Computed values

formula; space group; case; functional; result
LiBaAs; P-6m2; at 0.5 GPa; r²SCAN; hole mass (harmonic mean over directions) 0.234 m_e
zircon-type ZrSiO4; -; -; PBE; hole mass (harmonic mean over directions) 2.447 m_e
tetragonal YGaN2; I-42d; -; PBEsol; hole mass (harmonic mean over directions) 1.014 m_e
orthorhombic TiSiO4; Cmmm; -; PBE; "hole mass (harmonic mean over directions) 1.924 m_e; shear modulus (Hill average) 143.9 GPa; Young's modulus (Hill average) 358.9 GPa; Poisson's ratio (Hill average) 0.247; longitudinal speed of sound in a polycrystal 10.18 km/s"